compound & symmetry & system & theory & remark & volume [Å³/atom] \\
\hline
orthorhombic AlFe$_{2}$Zr$_{2}$ & Immm & -3% uniaxial strain parallel to [100] & EAM (force field) & - & 16.5 \\
hexagonal ordered Hf$_{2}$In$_{0.5}$Ga$_{0.5}$C & P$\bar{6}$m2 & - & HSE & - & 17.0 \\
rhombohedral ordered Sn$_{0.8}$Ge$_{0.2}$Te & R$\bar{3}$m & - & GAM & - & 35.0 \\
cubic RuHfK$_{2}$O$_{6}$ & Fm$\bar{3}$m & - & TPSS & doubtful & 12.9 \\